Simulation summary

Nb2Se9(010) (P-1) with a ScTe(10-13) (P63/mmc) overlayer by r2SCAN+rVV10 with HSE06 band edges (remark: this method failed a lab check: a barrier's change between two metals on one substrate) → Φ_Bn 0.851 eV, Φ_Bp 0.637 eV
Fddd TiGe2(111) on I-42d ZnCN2(110) by r2SCAN+rVV10 with HSE06 band edges (remark: this method failed a lab check: a barrier's change between two metals on one substrate) → Φ_Bn 2.63 eV, Φ_Bp 2.29 eV
MoSe2(0001) (P63/mmc) with a Cr3C2(100) (Pnma) overlayer by r2SCAN+rVV10 with HSE06 band edges (remark: this method failed a lab check: a barrier's change between two metals on one substrate) → Φ_Bn 0.585 eV, Φ_Bp 0.816 eV
Fm-3m Au(110) on P3121 AlPO4(10-10), fit 2 by r2SCAN+rVV10 with HSE06 band edges (remark: this method failed a lab check: a barrier's change between two metals on one substrate) → Φ_Bn 1.48 eV, Φ_Bp 6.37 eV
Si3Ge(112) (P-4m2) [diamond structure (110)] with a MgAg(110) (Pm-3m) overlayer by r2SCAN+rVV10 with HSE06 band edges (remark: this method failed a lab check: a barrier's change between two metals on one substrate) → Φ_Bn 0.440 eV, Φ_Bp 0.385 eV
La4O4Se3(010) (Amm2) with an AuSn(10-11) (P63/mmc) overlayer by r2SCAN+rVV10 with HSE06 band edges (remark: this method failed a lab check: a barrier's change between two metals on one substrate) → Φ_Bn 1.33 eV, Φ_Bp 0.897 eV
MoSe2 monolayer contacted by In(001) by r2SCAN+rVV10 with HSE06 band edges (remark: this method failed a lab check: a barrier's change between two contacts, against spectra) → Φ_Bn 0.540 eV, Φ_Bp 1.26 eV
GaS monolayer contacted by As(0001) by r2SCAN+rVV10 with HSE06 band edges (remark: this method failed a lab check: a barrier's change between two contacts, against spectra) → Φ_Bn 0.709 eV, Φ_Bp 2.57 eV
Hf2Si deposited on Ge(110) by r2SCAN with HSE06 band edges → Φ_Bn 0.475 eV, Φ_Bp 0.177 eV
Fm-3m Ag(110) on C2/m MgMoO4(110) by r2SCAN+rVV10 with HSE06 band edges (remark: this method failed a lab check: a barrier's change between two metals on one substrate) → Φ_Bn 0.635 eV, Φ_Bp 4.48 eV
CoF2(110) (P42/mnm) with a MoP(10-10) (P-6m2) overlayer by r2SCAN+rVV10 with HSE06 band edges (remark: this method failed a lab check: a barrier's change between two metals on one substrate) → Φ_Bn 2.51 eV, Φ_Bp 2.46 eV
Ga2O3(0001) (corundum type) covered by Cu(111) by r2SCAN+rVV10 with HSE06 band edges → Φ_Bn 1.94 eV [experimental value: Cu on Ga2O3 (β): Schottky barrier for electrons = 1.13 eV (n-type, doping 5-8E18 per cm3, e-beam evaporated contact, ideality factor 1.53, I-V)]
ScPdSb(100) (F-43m) with a NbN(100) (Fm-3m) overlayer by r2SCAN+rVV10 with HSE06 band edges (remark: this method failed a lab check: a barrier's change between two metals on one substrate) → Φ_Bn 0.430 eV, Φ_Bp -0.0297 eV
AlAs(110) (F-43m) with a PdHg(110) (P4/mmm) overlayer by r2SCAN+rVV10 with HSE06 band edges (remark: this method failed a lab check: a barrier's change between two metals on one substrate) → Φ_Bn 1.01 eV, Φ_Bp 0.970 eV
LiOH(001) (P4/nmm) with a K(100) (Im-3m) overlayer by r2SCAN+rVV10 with HSE06 band edges (remark: this method failed a lab check: a barrier's change between two metals on one substrate) → Φ_Bn 0.949 eV, Φ_Bp 5.24 eV
NaAlF4(010) (Cmcm) with a Ta(110) (Im-3m) overlayer by r2SCAN+rVV10 with HSE06 band edges (remark: this method failed a lab check: a barrier's change between two metals on one substrate) → Φ_Bn 2.94 eV, Φ_Bp 6.36 eV